First-principles data

[HSE06 ΔSCF on r2SCAN geometries] amorphous InGaZnO4 quenched at 270 K/ps, Ga atom (neighbours O at 1.86, 1.91, 1.96 and 2.01 Å; H at 1.71 Å; nearest metal Ga at 3.01 Å; 1.71 Å from the defect) at an O vacancy holding one H (charge +1; as H on metal; the missing O was bonded to 2 In and 2 Ga; nearest metals Ga at 1.8 Å, In at 2.1 Å, Ga at 2.3 Å, In at 2.5 Å and In at 3.6 Å) (remark: not checked against measurements; a learned potential made the glass; without the cell's charged background, about 0.2 eV higher per unit of positive charge): Ga 2p XPS binding energy shift vs. the mean over Ga atoms in the defect-free film = 0.34 eV